crystal & system & functional & remark & shortest nonbonded distance from adsorbate N to surface H [Å] & largest change in N-H bond length on adsorption [Å] \\
\hline
NH2 at the H-terminated 4H-SiC(0001) surface, one H atom per topmost Si & not dissociated, surface concentration 1.02E14 cm-2 & r2SCAN+rVV10 & at best metastable, as a reacted form is lower in r2SCAN+rVV10 & 2.33 & 0.001 \\